[r²SCAN+rVV10] fluorinated monoclinic HfO2(001) with 7.6 bridging F/nm², after adsorption of 1.9 HF/nm², 1.05 nm² cell (remark: from a provisional projection; the starting surface has a lower form): ICOHP(F-Hf), mean for added F bonded to 1 Hf = -6.51 eV, mean ICOBI per F–Hf bond, added F with 1 Hf neighbors = 0.75